Simulation summary

formula	space group	theory	electron effective mass [electron masses]
Ba2YTaO6	C2/m	DFT-LDA	0.61